Computed values

C2N4O4S3 (C2/c); revPBE0; calculated energy band gap 3.37 eV
Cu4InGaAl2S8 (#38), uniaxial strain ∥ [100]: +2%, transverse dimensions constant; PBEsol; calculated energy band gap 0.51 eV
Mg3As2O8 (#64); MS-PBEl; calculated energy band gap 3.52 eV
VSiP (#129), same cell size and shape as TaSiP; r²SCAN; calculated energy band gap 0.00 eV
Y3PdZn2 (#123); AM05; calculated energy band gap 0.00 eV
Zn2HgS2Te (#8), same cell size and shape as Cd2HgS2Te; CAM-B3LYP; calculated energy band gap 3.42 eV
HgCl2 (mercuric chloride) (#36), same cell size and shape as HgBr2; r2SCAN+rVV10; calculated energy band gap 3.38 eV [lab value: unstrained HgCl2 (Pnma): band gap = 4.4 eV]
Ca2PN3 (Cmce); DD-PBE0; calculated energy band gap 4.13 eV